First-principles data

With hybrid DFT (HSE06), we obtain for the (11-20) surface of Ti4InSnC2 (P-6m2) (6.2 Å film) a computed band gap of 0.00 eV.
Calculations on the (112̄0) facet of Nb₂Li₂Se₃S (P3m1) (film thickness 6.9 Å) with HISS yield a computed band gap of 0.18 eV.
Calculations on the (112̄0) facet of NiMg₂O₃ (P3̄m1) (film thickness 7.5 Å) with hybrid DFT (HSE06) yield a computed band gap of 2.51 eV.
With DFT-PBEsol, we obtain for the (110) facet of ZnNi₄Sc₅ (P4/mmm) (film thickness 8.9 Å) a computed band gap of 0.00 eV.
Calculations on the (112̄0) facet of Sn₂Zr₄CN (P3̄m1) (film thickness 5.0 Å) with DFT-PBEsol yield a computed band gap of 0.00 eV.
With hybrid DFT (HSE06), we obtain for a (010)-oriented slab of PtIr₂ (thickness of about 12 Å, with substitution of the outermost Ir by Rh) a computed band gap of 0.00 eV.
With hybrid DFT (HSE06), we obtain for Ni₂YMgSi₂ (P3̄m1) a computed band gap of 0.00 eV.
With DFT-PBEsol, we obtain for the (010) surface of Cd4HgS4Se (Cm) (4.2 Å film) a computed band gap of 1.84 eV.
Calculations on AlW₆Nb (C2/m) with MS-B86bl yield a computed band gap of 0.00 eV.
Calculations on In2Al3Ga3Te4S4 (Cm) with GW (G0W0 from r2SCAN) yield a computed band gap of 0.82 eV.
Calculations on the (112̄0) facet of SrHOI (P6₃mc) (film thickness 10.5 Å) with hybrid DFT (HSE06) yield a computed band gap of 4.70 eV.
Calculations on the (010) facet of SnCsSb (C2/m) (film thickness 8.9 Å) with DFT-PBEsol yield a computed band gap of 0.32 eV.
Calculations on the (001) surface of CuMnBiSe3 (P21/m) (16.5 Å film) with DFT (r2SCAN) (remark: not the ground state) yield a computed band gap of 0.26 eV.
With DFT-PBEsol, we obtain for Zr2Cu (I4/mmm) a computed band gap of 0.00 eV. In experiments on it, the band gap is 0 eV (a metal, no gap).
Calculations on Mg2Cd3S5 (I-4m2) with HSE12s yield a computed band gap of 2.96 eV.
With HISS, we obtain for HfSrPbS₄ (Cmmm) a computed band gap of 1.98 eV.
Calculations on an ultrathin sheet of ScClI₂ (C2/m) (2L) with HSE06+D3 yield a computed band gap of 3.40 eV.
Calculations on the (100) facet of AgScSe₂ (P2₁2₁2₁) (film thickness 6.0 Å) with HISS+SOC yield a computed band gap of 2.42 eV.
With HLE17, we obtain for the (110) facet of Al₅Ni (P4/mmm) (film thickness 5.9 Å) a computed band gap of 0.00 eV.
Calculations on the (101) facet of AgPtZr₄ (P4/mmm) (film thickness 9.5 Å) with hybrid DFT (HSE06) yield a computed band gap of 0.00 eV.
With DFT-PBEsol, we obtain for the (101) surface of FeRh3Al2 (P4/mmm) (8.4 Å film) a computed band gap of 0.00 eV.
Calculations on RbCsHCl (R3m) with hybrid DFT (HSE06) yield a computed band gap of 4.23 eV.
Calculations on TiCu₂Li₂S₄ (I4̄2m) with DFT (r2SCAN) yield a computed band gap of 1.84 eV.
Calculations on LaPtPdIn (P-6m2) with HSE03 yield a computed band gap of 0.00 eV.